Compound & Case & Method & Remark & Gibbs energy of reaction at 100 °C and 1 bar [kJ/mol] & Gibbs energy of reaction at 200 °C and 1 bar [kJ/mol] & Gibbs energy of reaction at 300 °C and 1 bar [kJ/mol] & Gibbs energy of reaction at 400 °C and 1 bar [kJ/mol] \\
\hline
gas-phase reaction SiCl3(CH2CH2CH3) + Si(OH)(OSiH3)3 → SiCl2(OH)(CH2CH2CH3) + SiCl(OSiH3)3 & second reactant: a molecular model of a lone silanol; surface modeled: silica & ωB97M-V//ωB97X-D3(BJ) & not checked against measurements & -1.5 & -0.7 & 0.2 & 1.0 \\